{"compound": "theta-alumina", "space_group": "C2/m, monoclinic", "system": "Hf_Al–F_O, energetically preferred configuration in each charge state", "method": "DD-r2SCAN", "remark": "not checked against measurements", "relaxation volume (charge 0) [Å³]": 13.2, "slope of the formation energy with tensile biaxial strain in the (001) plane (charge 0) [meV/%]": -305, "slope of the formation energy with tensile strain under uniaxial stress along [100] (charge 0) [meV/%]": -109}
{"compound": "baddeleyite-type hafnium oxide", "system": "W_Hf–Mg_Hf, energetically preferred configuration in each charge state", "method": "r2SCAN", "remark": "not checked against measurements", "relaxation volume (charge -2, Fermi level at the valence band top) [Å³]": 0.2, "relaxation volume (charge -2, Fermi level at the conduction band bottom) [Å³]": -1.5}